{"formula": "α-Si3N4", "sg": "P31c", "case": "interstitial Li", "xc": "hybrid DFT (HSE06)", "remark": "this charge state isn't settled", "closest lithium–nitrogen distance, charge state -1 [Å]": 2.23}